Calculations on TaMnCo2 [P4/mmm] (spins parallel) with r2SCAN meta-GGA yield a highest spin magnetic moment among all atomic sites of 3.134 Bohr magnetons. With r²SCAN+D3(BJ), we obtain for YInI [P-3m1] a V/N of 32.8 Å^3/atom. With rev-vdW-DF2, we obtain for Ge2As2Te5 [P-3m1] (+1.5% uniaxial strain along [0001]) a V/N of 27.9 Å^3/atom. Calculations on Cs2K3AuO2Te [P-4m2] with TM (remark: doubtful) yield a hole effective mass (harmonic mean over directions) of 1.670 m0. With HSE06 hybrid DFT, we obtain for CrAu<sub>2</sub> [I4/mmm] (uniaxial [001] strain of +2.4%, laterally clamped) an electronic density of states near the Fermi level (within about 0.4 eV) of 0.268 states/eV per atom and a highest spin magnetic moment among all atomic sites of 3.955 Bohr magnetons. Calculations on Hf<sub>4</sub>RuAlC<sub>2</sub> [P-6m2] with DFT (PBEsol) yield a V/N of 15.5 Å^3/atom. Calculations on SeO2 [P212121] (at 3 GPa) with v2-sregTM yield a calculated bandgap of 3.69 eV. With r2SCAN meta-GGA, we obtain for NiAg<sub>7</sub> [I4/mmm] an elastic stiffness c33 of 136.2 GPa, an elastic stiffness c44 of 50.13 GPa, a VRH Poisson's ratio of 0.366, a longitudinal wave velocity of the polycrystalline aggregate of 3.904 km/s, a transverse sound velocity v<sub>t</sub> of the polycrystalline aggregate of 1.796 km/s and a Θ<sub>D</sub> (elastic) of 237.2 K. With DFT (PBEsol), we obtain for Ca<sub>4</sub>PSe<sub>2</sub>Cl [I4/mmm] a bulk modulus B<sub>0</sub> of 47 GPa. In experiments on unstrained NiMnSb (C1_b half-Heusler, F-43m), the saturation moment per atom is 1.33 μB. With WC, we obtain for C1b NiMnSb (under biaxial strain of +2.25% in the (001) plane, other dimensions fixed) a magnetic moment per atom of 1.33 μB/atom. Calculations on SnPd<sub>2</sub>SbBi<sub>2</sub> [Cm] with DFT (PBEsol) yield an avg. 1NN shell distance (Pd site) of 2.859 Å. Calculations on CoPd<sub>2</sub>Ni<sub>3</sub>GeSi<sub>5</sub> [Pmm2] with DFT (PBEsol) yield a V/N of 12.4 Å^3/atom. Calculations on SrPb<sub>2</sub>Te<sub>3</sub> [P-3m1] with r²SCAN+rVV10 yield a ΔH<sub>f</sub> of -0.99 eV atom⁻¹. Calculations on Nb<sub>4</sub>B<sub>2</sub>TiSe [P-6m2] with RPA@r²SCAN yield a ΔH<sub>f</sub> of -0.50 eV atom⁻¹. With v2-sregTM, we obtain for Sc<sub>2</sub>W<sub>2</sub>BC<sub>2</sub> [P1] a calculated bandgap of 0.00 eV. Calculations on TiPtGe [P21/m] (on the lattice of VPtGe) with r2SCAN meta-GGA yield an electronic density of states near the Fermi level (within about 0.2 eV) of 0.569 states/eV per atom, a G<sub>H</sub> of 75.18 GPa, a VRH Young's modulus of 203.0 GPa, a VRH Poisson's ratio of 0.350, a longitudinal wave velocity of the polycrystalline aggregate of 5.199 km/s and a transverse sound velocity v<sub>t</sub> of the polycrystalline aggregate of 2.496 km/s.